First-principles data

With r2SCAN+rVV10 and r2SCAN, we obtain for hexagonal Ba4OI6 [P6_3mc] a largest longitudinal e of 0.16 C/m², a largest longitudinal d of 7.0 pC/N, a largest shear d of 7.2 pC/N, a size of hydrostatic d of 1.6 pC/N, a largest longitudinal g of 91.4 mV m/N and a largest thickness coupling k2 of 0.9 %.
With r2SCAN with spin–orbit coupling, we obtain for mobile electrons in langasite-type STGS a highest power factor over relaxation time (with a coefficient of at least 100 microvolt per K, 300 K) of 3.8 ×10¹⁰ W/(m K² s).
With DFT (r2SCAN), we obtain for half-Heusler SnPtTh a strongest Raman line of 108 cm-1, a strongest Raman line percent of area of 99, a strongest Raman line efficiency of 39000 ×10⁻⁹ per cm per sr, a total Raman efficiency of 40000 ×10⁻⁹ per cm per sr and a mean electronic permittivity of 21.94.
Calculations on monoclinic Sn3Mg2O8 [C2/m] (at 600 K) with DFT (r2SCAN) yield a lattice thermal conductivity within one 100 nm grain (a) of 2.4 W/(m K), a lattice thermal conductivity within one 100 nm grain (b) of 4.5 W/(m K) and a lattice thermal conductivity within one 100 nm grain (c) of 5.3 W/(m K).
With r2SCAN with spin–orbit coupling, we obtain for tetragonal CdBaSbF [P4/nmm] (remark: The undoped crystal's own electrons and holes change the coefficient by 10 μV/K or more up to 10¹⁹ per cm³ at 600 K and up to 10¹⁹ at 900 K, and the second set's often at heavier doping and lower temperature too. Those values, of which some even have their sign reversed, hang on the gap, and on giving electrons and holes the same relaxation time. r2SCAN usually makes a gap too narrow. HSE06 gives these bands a gap of 0.65 eV) a undoped conductivity over relaxation time (a, 300 K) of 0.0024 ×10¹⁸ per Ω m s, a undoped conductivity over relaxation time (a, 600 K) of 0.22 ×10¹⁸ per Ω m s, a undoped conductivity over relaxation time (a, 900 K) of 1.2 ×10¹⁸ per Ω m s, a undoped conductivity over relaxation time (c, 300 K) of 8.3e-05 ×10¹⁸ per Ω m s, a undoped conductivity over relaxation time (c, 600 K) of 0.0053 ×10¹⁸ per Ω m s and a undoped conductivity over relaxation time (c, 900 K) of 0.022 ×10¹⁸ per Ω m s.
With r2SCAN with spin–orbit coupling, we obtain for holes in alpha-AgSbS2 [C2/c] a Seebeck coefficient at 900 K (doping 1e+18 per cm³) of 779 μV/K, a Seebeck coefficient at 900 K (doping 1e+19 per cm³) of 583 μV/K, a Seebeck coefficient at 900 K (doping 1e+20 per cm³) of 385 μV/K and a Seebeck coefficient at 900 K (doping 1e+21 per cm³) of 190 μV/K.
Calculations on monoclinic Ba2Te2O5 [Pm] with DFT (r2SCAN) (remark: signs depend on the cell's orientation) yield a piezoelectric strain coefficient (d11) of -9.7 pC/N, a piezoelectric strain coefficient (d12) of 3.5 pC/N, a piezoelectric strain coefficient (d13) of 2.4 pC/N, a piezoelectric strain coefficient (d15) of -1.6 pC/N, a piezoelectric strain coefficient (d24) of 36.8 pC/N and a piezoelectric strain coefficient (d26) of -40.2 pC/N.
With r2SCAN with spin–orbit coupling, we obtain for cubic AlBiBa2O6 [Fm-3m] (remark: The undoped crystal's own electrons and holes change the coefficient by 10 μV/K or more up to 10¹⁸ per cm³ at 300 K, up to 10²⁰ at 600 K and up to 10²⁰ at 900 K, and the second set's often at heavier doping and lower temperature too. Those values, of which some even have their sign reversed, hang on the gap, and on giving electrons and holes the same relaxation time. r2SCAN usually makes a gap too narrow. HSE06 gives these bands a gap of 1.24 eV) a undoped carriers of each sign (300 K) of 5.5e+16 per cm³, a undoped carriers of each sign (600 K) of 3.1e+18 per cm³ and a undoped carriers of each sign (900 K) of 1.4e+19 per cm³.
With r2SCAN and r2SCAN+rVV10, we obtain for hexagonal tungsten diselenide [P-6m2] a largest Pockels coefficient of 0.15 pm/V, a largest n3r of 7.60 pm/V and a largest n3r over the permittivity along the field of 0.55 pm/V.
With r2SCAN with spin–orbit coupling, we obtain for mobile electrons in orthorhombic ordered Sr0.25Ca0.75Te [Cmmm] a Seebeck coefficient at 600 K (doping 1e+18 per cm³) of -577 μV/K, a Seebeck coefficient at 600 K (doping 1e+19 per cm³) of -380 μV/K, a Seebeck coefficient at 600 K (doping 1e+20 per cm³) of -191 μV/K and a Seebeck coefficient at 600 K (doping 1e+21 per cm³) of -59 μV/K.
With HSE06 with spin–orbit coupling, we obtain for valence-band holes in monoclinic magnesium metaphosphate [C2/c] a Seebeck coefficient at 300 K (doping 1e+18 per cm³) of 712 μV/K, a Seebeck coefficient at 300 K (doping 1e+19 per cm³) of 514 μV/K, a Seebeck coefficient at 300 K (doping 1e+20 per cm³) of 317 μV/K and a Seebeck coefficient at 300 K (doping 1e+21 per cm³) of 124 μV/K.
Calculations on hexagonal TlPdSm [P-62m] with DFT (r2SCAN) yield a resistivity at 300 K of 53 μΩ cm.